First-principles data

crystal	space group	theory	formation enthalpy [eV/atom]	experiment
CaGeWO$_6$	Pna2$_1$	r2SCAN	-2.46	-
intermetallic Sc$_2$Be$_{17}$	R-3m	r2SCAN	-0.19	-
LaLu$_2$O$_3$N	Pnma	r2SCAN	-3.21	-
ZnCO$_3$	P4$_1$22	r2SCAN	-1.54	ZnCO3 (R-3c): formation enthalpy -194.2 kcal/mol (precipitated)
TlAuS2	P4bm	HSE06	-0.18	-
KInTe2	R-3m	r2SCAN+rVV10	-0.77	-
zirconium manganese silicide ZrMnSi	P-62m	r2SCAN	-0.76	-
PdHf$_4$As$_2$Te$_4$	P2/m	r2SCAN	-0.92	-
Mg3ZnO4	Pmn21	HSE06	-2.42	-
ThSe	I41md	r2SCAN+rVV10	-1.62	-
Cu2TaPtTe4	Fmm2	r2SCAN+rVV10	-0.15	-
KNb$_2$CS$_2$	R-3m	r2SCAN	-1.03	-